Simulation summary

β-Si3N4 [No. 176], interstitial H complexed with substitutional C on the N site, charge 0, on the N site with 3 Si at 1.73 to 1.74 Å, atom: N with 3 Si at 1.72 to 1.74 Å, 2.5 Å from the defect by DFT (r2SCAN) => ground-state Bader charge of N -2.31 e, defect-induced change in the Bader charge on nitrogen 0.00 e
bare RuAl(110), N atom (in C4H11NSi; bonded to 2 C and Si, and to Al of the surface) of reacted SiH3(NEt2) (split into C4H11NSi (on Al and Ru) and 2 × H (on Ru)), coverage 1.00 per nm² by r²SCAN on r²SCAN+rVV10 geometries (remark: other products may be lower) => Bader charge on N in the ground state -1.57 e, q_Bader(N) with the core hole (hole charge included) -1.36 e, ΔN_Bader of the adsorbate (core-hole state minus ground state, overestimates charge transfer) 0.69
O-precovered Ru(0001) (0.25 ML, hcp sites, 2×2), N atom (in C6H18N3Ti; bonded to 2 C and Ti; one of 2 alike) of the adsorbed product of the step Ti(NMe2)4 → Ti(NMe2)3* + NMe2*, coverage 0.99 per nm² by r²SCAN on r²SCAN+rVV10 geometries (remark: the product may have lower forms; the hole is probably overscreened in this small cell) => q_Bader(N) with the core hole (hole charge included) -1.18 e, ΔN_Bader of the adsorbate (core-hole state minus ground state, overestimates charge transfer) 0.67
GaN, native N interstitial complexed with interstitial H, charge 0, atom: N with 1 N at 1.44 Å and 2 Ga at 1.86 Å, bonded to the defect's own N by DFT (r2SCAN) => ground-state Bader charge of N -1.10 e, defect-induced change in the Bader charge on nitrogen 0.51 e
alpha-quartz SiO2 [P3221], interstitial N, charge +1, atom: N with 1 O at 1.22 Å and 2 Si at 1.86 to 1.88 Å, part of the defect by DFT (r2SCAN) => ground-state Bader charge of N -0.52 e
bare cubic TaN(100), distorted, surface N atom (bonded to 4 Ta, and to Si of the adsorbate; 0.3 Å above the adsorbate-free surface's top heavy atom) beside intact adsorbed SiMe2(NMe2)2, coverage 0.65 per nm² by r²SCAN on r²SCAN+rVV10 geometries (remark: the thin slab distorts; the surface is metastable, as it has a lower form; partly dissociated, with a bond stretched by over 18%) => Bader charge on N in the ground state -1.84 e, q_Bader(N) with the core hole (hole charge included) -1.53 e
SiC [No. 216], C-site N at the (111) ISF, charge +1 by r²SCAN (VASP) => Bader charge of N at the site nearest the fault plane -2.3 e, minimum N–Si separation for the site nearest the fault plane 1.912 Å, distance of the N atom from its nominal position when occupying the site nearest the fault plane 0.00 Å, Bader charge of N far from the fault -2.3 e, shortest N–Si bond length far from the fault 1.909 Å, off-site shift Δr(N) at a site remote from the fault 0.00 Å
Al [Fm-3m], N migration by the interstitial mechanism, at the highest saddle for diffusion in three dimensions, N next to 4 Al by DFT (r2SCAN) => QTAIM atomic charge q(N) -2.46 e, QTAIM atomic basin volume of N 15.4 Å³
hydroxylated (-111) surface of monoclinic HfO2 with 2.3 terminal and 2.3 bridging OH groups per nm², N atom (in C10H24MoN3; bonded to C and Mo) of the adsorbed product of the step O-H* + Mo(NtBu)2(NMe2)2 → O-Mo(NtBu)2(NMe2)* + HNMe2, coverage 0.76 per nm² by r²SCAN on r²SCAN+rVV10 geometries (remark: the product may have lower forms) => Bader charge on N in the ground state -1.09 e, q_Bader(N) with the core hole (hole charge included) -1.04 e, ΔN_Bader of the adsorbate (core-hole state minus ground state, overestimates charge transfer) 0.31
surface-hydroxylated anatase TiO2(001) (4.7 OH_t/nm²), N atom (in C6H6N; bonded to H and C, and to Ti of the surface) of the adsorbed product of the step OH* + aniline → NHPh* + H2O, coverage 0.78 per nm² by r²SCAN on r²SCAN+rVV10 geometries (remark: the real surface's full reconstruction is left out; the product may have lower forms) => Bader charge on N in the ground state -1.32 e, q_Bader(N) with the core hole (hole charge included) -1.24 e, ΔN_Bader of the adsorbate (core-hole state minus ground state, overestimates charge transfer) 0.39
AlN, Al vacancy complexed with substitutional Si on the Al site, charge -2, atom: N with 3 Al at 1.78 to 1.80 Å, 2.1 Å from the defect by DFT (r2SCAN) => ground-state Bader charge of N -2.32 e, defect-induced change in the Bader charge on nitrogen 0.08 e
amorphous Al2O3 with 7.2 F per nm², N atom (bonded to 2 C and Si; one of 2 alike) of intact adsorbed SiH(NMe2)3, coverage 0.90 per nm² by r²SCAN on r²SCAN+rVV10 geometries (remark: one small patch, and a learned potential made the glass; the surface is metastable, as it has a lower form) => Bader charge on N in the ground state -1.58 e, q_Bader(N) with the core hole (hole charge included) -1.34 e, ΔN_Bader of the adsorbate (core-hole state minus ground state, overestimates charge transfer) 0.07, CLS_max − CLS_min for N 1s over like atoms (initial state) 0.12 eV
adsorbate-free Pd (111) facet, N atom (in C2H6N; bonded to 2 C, and to 2 Pd of the surface) of the adsorbed product of the step SiMe3(NMe2) → SiMe3* + NMe2*, coverage 0.95 per nm² by r²SCAN on r²SCAN+rVV10 geometries (remark: the product may have lower forms) => Bader charge on N in the ground state -0.95 e, q_Bader(N) with the core hole (hole charge included) -1.09 e, ΔN_Bader of the adsorbate (core-hole state minus ground state, overestimates charge transfer) 0.82
diamond-cubic Ge [Fd-3m], N on Ge's site next to Si on Ge's site, at the measured lattice, charge -1, atom: N with 1 Si at 1.77 Å and 2 Ge at 1.97 to 1.98 Å, part of the defect by DFT (r2SCAN) => ground-state Bader charge of N -1.70 e
gaseous tetrakis(diethylamido)zirconium (Zr(NEt2)4), N atom (bonded to 2 C and Zr; one of 4 alike), isolated molecule by r²SCAN on r²SCAN+rVV10 geometries => Bader charge on N in the ground state -1.31 e, q_Bader(N) with the core hole (hole charge included) -1.21 e, CLS_max − CLS_min for N 1s over like atoms (initial state) 0.19 eV
pristine TiN(100), N atom (bonded to 2 C and Ta; N-C 1.44 Å, N-Ta 2.06 Å) of intact adsorbed Ta(NMe2)5, coverage 0.86 per nm² by r²SCAN on r²SCAN+rVV10 geometries (remark: the hole is probably overscreened in this small cell; a charge-transfer final state, so the main line may lie higher) => q_Bader(N) with the core hole (hole charge included) -1.18 e, ΔN_Bader of the adsorbate (core-hole state minus ground state, overestimates charge transfer) 0.83